## germanium at the Mo(110)//bcc Ta(110) coincidence interphase boundary, replacing one Mo atom 1.3 Å from the interface, one solute per 0.63 nm², 9:8 commensurate surface cells, twist angle 19.5°, in-plane strains of 1.1% and 1.1% in Ta
r2SCAN results
remark: not checked against measurements; an idealized interface, with no sites tried inside the Ta; an atom of the conductor has entered the other material
ΔE_seg (bulk Mo substitutional reference, negative = exothermic segregation): -0.06 eV

## zincblende GaAs (space group F-43m), tungsten at an interstitial site, charge +1, spin 1/2, about C3v symmetry, nucleus: As with 4 Ga at 2.48 to 2.59 Å and 1 W at 2.78 Å, 2.78 Å from the atom with the most spin, mean of 3 alike
DD-PBE0 on HSE06 geometries results
remark: the isotropic part lacks core polarization
⁷⁵As isotropic hyperfine coupling constant a_iso: 0.75 MHz
⁷⁵As anisotropic HFCC (A∥ − A_iso)/2: 21.0 MHz

## wurtzite AlN (space group P63mc), tin on the aluminum site, charge 0, spin 1/2, about Cs symmetry, nucleus: Al with 4 N at 1.89 to 1.90 Å, 5.24 Å from the atom with the most spin, mean of 2 alike
r2SCAN on HSE06 geometries results
remark: this charge is never the stable one; the isotropic part lacks core polarization
isotropic hyperfine parameter a for ²⁷Al: 11.4 MHz
b(²⁷Al) = (A∥ − A_iso)/2: 0.48 MHz

## wurtzite GaN (space group P63mc), Fe on Ga's site next to Li on Ga's site, charge -2, spin 5/2, about Cs symmetry, nucleus: Fe with 4 N at 1.88 to 2.02 Å, part of the defect and with the most spin
r2SCAN on HSE06 geometries results
remark: transition-metal guests' couplings missed their lab check; the orbital term is left out, and may be large
isotropic component of the ⁵⁷Fe A tensor: -9.56 MHz
axial component T of the ⁵⁷Fe hyperfine tensor (A∥ = a_iso + 2T): -0.20 MHz

## bare Cu(111), C atom (in CH3; bonded to 3 H, and to 3 Cu of the surface) of reacted CdMe2 (split into CH3Cd (on Cu) and CH3 (on Cu)), coverage 1.14 per nm²
RPBE ΔSCF on r2SCAN+rVV10 geometries results
remark: its lab check passed, but had no case like this; other products may be lower
BE(C 1s) relative to the Fermi edge with single-line experimental calibration: 283.70 eV

## N on Si's site with added H near the interface of nitrided SiO2 on 4H-SiC(11-20), distance 2.3 Å from interface 1 into 4H-SiC
HSE06 results
remark: one site in one model; a metastable level; the passivant doesn't stay bonded at the defect; includes a wider rearrangement of the stack; its depth differs with its charge; this method missed its lab check
E(+2/+1) − EV in terms of the 4H-SiC valence band edge: 1.32 eV
E(+1/0) − EV in terms of the 4H-SiC valence band edge: 0.61 eV

## amorphous indium-gallium oxide (1:5 In:Ga), O atom (neighbours Ga at 1.81 Å (which has 4 O), Ga at 1.84 Å (4 O), In at 2.25 Å (6 O)), non-defective cell, melt-quench realization 8
r2SCAN results
remark: not checked against measurements; a learned potential made the glass
initial-state O 1s binding energy relative to the average for oxygen in the defect-free film: -0.07 eV

## melt-quenched amorphous InGaZnO4 (quench rate 270 K/ps), O atom (of those within 4 Å) whose 1s level changes most at an O vacancy (charge +2)
r2SCAN with half a core hole results
remark: such values missed their lab check; a learned potential made the glass; some sites aren't minima in HSE06; some sites include a lasting rearrangement of the glass
change in onset energy of an atom's O K-edge absorption on introducing the defect, highest of 34 sites: 0.71 eV
site-to-site variation in the shift of the oxygen K-edge onset (1σ, 34 sites): 0.50 eV
O K-edge onset shift relative to the same atom without the defect, averaged over the 4 sites bonded to 2 In and 1 Ga: -0.62 eV
O K-edge onset shift relative to the same atom without the defect, averaged over the 3 sites bonded to 2 In and 2 Zn: 0.45 eV
O K-edge onset shift relative to the same atom without the defect, averaged over the 6 sites bonded to 1 In and 2 Ga: -0.13 eV
edge-onset shift of the O K-edge X-ray absorption, same atom with versus without the defect, mean over 5 sites bonded to 1 In, 1 Ga and 2 Zn: -0.09 eV

## monoclinic HfO2 (space group P21/c), Lu on Hf's site next to Ta on Hf's site, charge -1, spin 1/2, about C1 symmetry, nucleus: Hf with 7 O at 2.04 to 2.24 Å, 3.41 Å from the atom with the most spin
r2SCAN on HSE06 geometries results
remark: hardly checked against measurements for such a metal; the isotropic part lacks core polarization
Hf-177 isotropic HFCC: 20.5 MHz
dipolar ¹⁷⁷Hf hyperfine coupling constant T (A∥ = a_iso + 2T): -0.31 MHz

## SiC (space group P63mc), Sc_Si at the Si core of the basal-plane 30° Shockley partial dislocation, 4H polytype, Burgers vector 1/3⟨1-100⟩, line along ⟨11-20⟩, glide plane (0001), core structure: glide set, with its core atoms paired along the line, one defect per 12.3 Å of line
HSE06 on r2SCAN geometries results
remark: the same calculation in r2SCAN missed its lab check in Si
defect–dislocation binding energy for q = -1, positive for attraction: 1.04 eV

## amorphous indium-gallium oxide (1:2 In:Ga), Ga atom (bonded to 4 O at 1.83 to 1.87 Å), non-defective cell, melt-quench realization 4
r2SCAN results
remark: such values missed their lab check; a learned potential made the glass; the sign means little, as η is near 1
NQCC C_Q for Ga-71: 11.7 MHz
electric field gradient asymmetry parameter: 0.92

## unmodified aluminum (111), ordered monolayer of the phosphonic acid C10H6F17O3P (R-PO(OH)2 → RPO3H* + ½ H2, R = 1H,1H,2H,2H-perfluorodecyl), coverage 3.63 molecules nm⁻², 1 per surface cell
r2SCAN+rVV10 on rev-vdW-DF2 geometries results
remark: not checked against measurements
surface work function prior to functionalisation: 4.17 eV

## Ir solute at the CSL-matched Cu(111)‖Ru(0001) interface, solute on the most compressed Cu position, 1 solute per 0.72 nm² of interface area, 13:12 surface unit-cell matching, 16.1° relative rotation, Ru strains -2.7% and -2.7%
r2SCAN results
remark: not checked against measurements; an idealized interface, with no sites tried inside the Ru
ΔE_seg (bulk Cu substitutional reference, negative = exothermic segregation): 0.13 eV

## ZrB2 (space group P6/mmm), vacancy-mediated migration of platinum, substitutional on the Zr site, paired with V_Zr
PBEsol on r2SCAN geometries results
remark: the same calculation in r2SCAN missed its lab check; may not be converged with the cell's size; an upper bound
activation energy for diffusion with a frozen-in vacancy concentration: 4.19 eV

## the reaction chd* → cyclo[CH2CHCHCHCHCH]* + H* on Ru(0001) precovered with 0.6 cymene per nm², 1.59 nm² cell, chd: 1,3-cyclohexadiene, cymene: p-cymene
rev-vdW-DF2 results
remark: this method missed its lab check on clean surfaces' barriers; the clean surface's cell may differ in width; the top lies below the separated reactants or products
TS energy shift, covered minus clean surface, gas-referenced: 0.25 eV

## dissociation of adsorbed CoCl2 into adsorbed CoCl and Cl on the I-covered, Si-terminated CoSi2(111) surface (6.3 I nm⁻²), 1.12 nm² surface supercell
RPBE//rev-vdW-DF2 results
remark: the layer rearranges into a lower form than its reference; the layer has a lower arrangement that the search missed; the saddle has no imaginary mode on a rigid slab; counts from the reactant's rearranged layer; the top may be too high, as its layer is in a higher form than the reactant's
activation energy from the adsorbed reactant: 0.98 eV

## hydroxylated monoclinic ZrO2(-111) surface (4.5 bridging OH/nm²), Cl atom (bonded to Ti, and to Zr of the surface; one of 2 alike) of intact adsorbed TiCl4, 0.75 nm⁻² coverage
r2SCAN ΔSCF on r2SCAN+rVV10 geometries results
remark: its lab check passed, but had no case like this; a bond of the surface opens
Cl 2p3/2 binding energy (referenced to the vacuum level of the adsorbate-free surface, calibrated to one measured line): 203.34 eV

## clean CoO(100), reaction Co(CF3COO)2* + 2 H* (on O) → Co vacancy holding 2 H + Co(CF3COO)2(g) at a top Co atom (originally bonded to 5 O), surface unit cell of 1.42 nm²
RPBE//r2SCAN+rVV10 results
remark: not checked against measurements; a structure isn't fully relaxed; includes a rearrangement of the surface; its electronic state is in doubt
E_des(etch product): 1.28 eV

## amorphous In-Ga-Zn-O (In:Ga:Zn = 3:2:1), O atom (bonded to 2 In and 1 Ga; 3.29 Å from the defect) at interstitial H (charge -1; as a hydroxyl; nearest metals In at 2.6 Å, Zn at 2.6 Å, In at 2.7 Å, Ga at 2.8 Å and Ga at 3.0 Å)
HSE06 on r2SCAN geometries results
remark: such values missed their lab check; a learned potential made the glass; it may ionize in a larger cell; metals trap two of the electrons, and in HSE06 such forms are almost never as stable as charge +1
nuclear quadrupole coupling constant C_Q of ¹⁷O: 5.00 MHz

## θ-Al2O3 (space group C2/m), Mg on Al's site, charge +1, spin 1, on the Al site with 6 O at a mean 1.93 Å, about Cs symmetry, nucleus: O with 3 Al at 1.77 to 1.87 Å, 2.62 Å from the atom with the most spin, mean of 2 alike
DD-PBE0 on HSE06 geometries results
¹⁷O hyperfine coupling (Axx + Ayy + Azz)/3: -5.69 MHz
¹⁷O anisotropic hfi parameter (A∥ − a)/2: -4.29 MHz
¹⁷O quadrupolar coupling constant CQ: 4.03 MHz
local spin population from Voronoi analysis: 0.046 electrons

## the aqueous cleavage of the Si-N bond of Si(NHSiH3)(OH)2-NHSiH3 (a cluster model of silicon nitride) by HF, 3 further explicit waters, etchant at 1 mol/L, an alternative to the lowest path found, associative path
ωB97M-V/SMD//B3LYP-D4 results
remark: this method missed its lab check; rough, as a constrained structure stands in for a saddle; ωB97M-V's Si-N barriers are far below those from measured etch rates
Gibbs energy of activation at 25 °C taken as the largest increase from the reactants or any preceding minimum: 52.9 kJ/mol

## Si–O bond cleavage of Si(OH)3–OSi(CH3)3 by H3PO4 in aqueous solution (cluster model of a silylated oxide or low-k dielectric film), 1 M etchant, 3 more waters treated explicitly, associative channel
r2SCAN-D4/SMD//B3LYP-D4 results
remark: this method missed its lab check
free energy of the pre-reaction complex with respect to the isolated reactants at 25 °C: 6.9 kJ/mol
ΔG for forming the first intermediate, an adduct, from the separate reactants at 25 °C: 55.5 kJ/mol
Gibbs free energy change from the isolated reactants to the second transition state (hydrogen transfer) at 25 °C: 60.2 kJ/mol
relative free energy at 25 °C of the adduct formed as the second intermediate, with the sum of the isolated reactants set to zero: 50.0 kJ/mol
Gibbs free energy of TS3 (H transfer) relative to the separated reactants at 25 °C: 67.3 kJ/mol
free energy of adduct intermediate IM3 with respect to the isolated reactants at 25 °C: 68.4 kJ/mol

## short-circuited W(110)/HfO2(001)/W(110) capacitor with a polar Pca2_1 film, 8 cation planes thick, bcc W strained to fit the film, abrupt single-domain model, polarization counted from cubic fluorite, with 1/2 O removed for each outermost cation at its top interface, at the bottom electrode
LDA on r2SCAN+rVV10 geometries results
remark: the same calculation in r2SCAN+rVV10 missed its lab check; includes any change in the interface's bonding
n-type Schottky barrier for P away from the electrode relative to P toward it: -0.60 eV

## amorphous indium-zinc oxide (1:2 In:Zn), Zn atom (neighbours O at 1.93, 1.96, 1.97 and 2.05 Å; nearest metal Zn at 3.08 Å; 2.43 Å from the defect) at interstitial H (charge +1; as a hydroxyl; nearest metals Zn at 2.4 Å, Zn at 2.5 Å, Zn at 2.6 Å, Zn at 2.7 Å and In at 2.7 Å)
LAK on r2SCAN geometries results
remark: such values missed their lab check; a learned potential made the glass
⁶⁷Zn quadrupole coupling C_Q (eQV_zz/h): 15.1 MHz
electric field gradient asymmetry parameter: 0.34